| crystal | case | functional | remark | result |
|---|---|---|---|---|
| amorphous SiO2 with 4.1 OH per nm² | reaction O-[C3H9Si]* + Ta(NMe2)5 → O-Ta(NMe2)4* + [C3H9Si]NMe2 (Ta(NMe2)5 = pentakis(dimethylamido)tantalum) at a full inhibitor layer of (dimethylamino)trimethylsilane (bound by SiMe3(NMe2) + H* → SiC3H9* + C2H7N; 2.8 per nm²), less one molecule per cell,, 1.45 nm² cell | r2SCAN+rVV10 | one patch of a glass that a learned potential made; the slab has a lower form | Bader charge of the reacting O atom at the transition state -1.60 e; Bader charge of the reacting Si atom at the transition state 2.98 e; Bader charge of the reacting Ta atom at the transition state 2.61 e; Bader charge of the reacting N atom at the transition state -1.40 e |
| amorphous Al2O3 surface bearing 7.2 OH groups per nm² | reaction Ru(chd)(CO)3 → Ru(chd)(CO)2* + CO (Ru(chd)(CO)3 = tricarbonyl(1,3-cyclohexadiene)ruthenium), 1.11 nm² cell | r2SCAN+rVV10 | one patch of a glass that a learned potential made; other bonds change too; the slab has a lower form | Bader charge of the reacting O atom at the transition state -1.39 e; Bader charge of the reacting Ru atom at the transition state 0.86 e; Bader charge of the reacting C atom at the transition state 1.01 e |